a free-standing (001) film of 6 cation layers cut from polar orthorhombic (Pca21) ZrO2, polar axis c, with 1 × (O added as a peroxide) on each face per 27 Å² cell, faces named by its polarization as cut | r2SCAN+rVV10 (remark: not checked against measurements; the film left that phase as it relaxed, and what it became depends on the search) | half the slab's total excess 2D stress along the 5.06 Å lattice vector (tensile positive) -0.06 N/m